First-principles data

CuPt-ordered GaAs0.5Sb0.5 / DFT-PBEsol / unit-cell parameter a: 4.169 Å / c-axis lattice parameter: 20.45 Å
Sc2AlGaSiO8 [Cm] / DFT-r2SCAN (remark: doubtful: it includes the strain energy of another functional's geometry) / ΔE_mix vs. C2/m Sc2Ga2SiO8 and C2/m Sc2Al2SiO8: 2.810 meV/atom
MgHg2S3 [P3m1, no. 156], (11-20) face, 4.1 Å film / PBEsol+D3(BJ) / E_vac − E_CBM: 4.04 eV
Na3OCl [Pm-3m, no. 221], substitutional Li impurity at the Na site, 1 in 24 / DFT-r2SCAN / theoretical largest E_g near the Fermi energy: 2.750 eV / theoretical E_gap (HOMO-LUMO): 2.750 eV
ordered Ta0.5Nb0.5W3Si3Ge [Fmm2, no. 42] / DFT-PBEsol / ΔE_f: 0.01 eV per atom
Si5C3Ge2 [C2, no. 5], (100) face, 11.4 Å film / DFT-PBE (remark: doubtful: it includes the strain energy of another functional's geometry) / surface energy per unit area: 1.55 J/m²
W2MoS4Se2, substitutional Fe impurity at the W site (next to 6 S) in a sheet, 25% Fe / DFT-r2SCAN / thickness t measured between outermost atomic centres: 3.405 Å / average nearest-neighbor distance at the 6-coordinate dopant site: 2.359 Å / change in the in-plane area per atom: 0.220 %
TlGaS2 (thallium gallium disulfide) [P3m1, no. 156], two-dimensional (2D) nanosheet, 2 layers / HSE06@PBE (remark: doubtful) / valence band maximum below the vacuum level: 7.13 eV